DFT results

## LuIn2GaO6 [R3]
DFT-PBE results
computed widest gap near the Fermi level: 1.926 eV
computed gap between filled and empty levels: 1.926 eV

## ZrSSe [P1], Ga substitutional on Zr (Ga_{Zr}) (next to 3 S and 3 Se), 1 out of 12
DFT (LDA) results
computed widest gap near the Fermi level: 0.593 eV
computed gap between filled and empty levels: 0.000 eV
observed: ZrSSe (P-3m1): band gap 1.46 eV (single crystal, n-type, approximate)

## ordered Hf0.25Zr0.75O2 [Pmm2]
HSE06@PBE results
computed widest gap near the Fermi level: 6.159 eV
computed gap between filled and empty levels: 6.159 eV

## CdZn3S2Se2 [P3m1]
DFT-PBE results
computed widest gap near the Fermi level: 0.851 eV
computed gap between filled and empty levels: 0.851 eV